DFT results

crystal; case; theory; result
ZrO2 in the tetragonal P42/nmc structure with Ga replacing 3.12% of the cations and F replacing 1.56% of the anions; fully relaxed, single Zr31GaO63F SQS; r2SCAN+rVV10; "mean Bader charge of Ga 2.00 e; mean Bader charge of Zr 2.70 e; mean Bader charge of O -1.35 e; mean Bader charge of F -0.82 e"
wurtzite GaN with Be on 8.33% of the cation sites and Sn on 8.33% of the cation sites; stress-free, one quasi-random Ga40Be4Sn4N48 cell; r2SCAN+rVV10; "mean Bader charge of Ga 1.66 e; mean Bader charge of Be 1.73 e; mean Bader charge of Sn 2.04 e; mean Bader charge of N -1.70 e"
layered hexagonal (held flat) GaN with La on 16.7% of the cation sites; clamped to the wurtzite phase's (0001) plane at 0% biaxial strain, one quasi-random Ga40La8N48 cell; r2SCAN+rVV10; "mean Bader charge of Ga 1.62 e; mean Bader charge of La 1.87 e; mean Bader charge of N -1.66 e"
layered hexagonal GaN doped with 8.33 cat% Sc, held flat; fully relaxed, single Ga44Sc4N48 SQS; r2SCAN+rVV10; "mean Bader charge of Ga 1.70 e; mean Bader charge of Sc 1.91 e; mean Bader charge of N -1.72 e"
rock salt GaN with Mg on 33.3% of the cation sites and Nb on 16.7% of the cation sites; stress-free, one quasi-random Ga24Mg16Nb8N48 cell; r2SCAN+rVV10; "mean Bader charge of Ga 1.71 e; mean Bader charge of Nb 2.45 e; mean Bader charge of Mg 1.72 e; mean Bader charge of N -1.84 e"
Lu-substituted GaN in the zinc blende structure, with a Lu cation site fraction of 50%; fully relaxed, single Ga24Lu24N48 SQS; r2SCAN+rVV10; "mean Bader charge of Ga 1.59 e; mean Bader charge of Lu 1.91 e; mean Bader charge of N -1.75 e"
wurtzite GaN with Ca on 25% of the cation sites and Si on 25% of the cation sites; stress-free, one quasi-random Ga24Ca12Si12N48 cell; r2SCAN+rVV10; "mean Bader charge of Ga 1.64 e; mean Bader charge of Ca 1.45 e; mean Bader charge of Si 3.11 e; mean Bader charge of N -1.96 e"
layered hexagonal AlN doped with 83.3 cat% Ga, held flat; fully relaxed, single Ga40Al8N48 SQS; r2SCAN+rVV10; "mean Bader charge of Ga 1.71 e; mean Bader charge of Al 2.52 e; mean Bader charge of N -1.84 e"